crystal, case, method, result
"Hf0.5Zr0.5O2:Gd (Pca2₁, 6.25% cation-site substitution, 1.56% of O sites vacant for charge balance)", "film constrained in plane to the (111) net of the polar phase, biaxially strained by +3%, own lowest-energy orientation, alloy modeled by one Hf15Zr15Gd2O63 SQS", r2SCAN+rVV10, mean Bader charge of Gd 2.21 e; mean Bader charge of Hf 2.73 e; mean Bader charge of Zr 2.69 e; mean Bader charge of O -1.36 e
tetragonal (P42/nmc) ZrO2 with Gd on 3.12% of the cation sites and F on 1.56% of the anion sites, "stress-free, one quasi-random Zr31GdO63F cell", r2SCAN+rVV10, mean Bader charge of Gd 2.23 e; mean Bader charge of Zr 2.70 e; mean Bader charge of O -1.35 e; mean Bader charge of F -0.82 e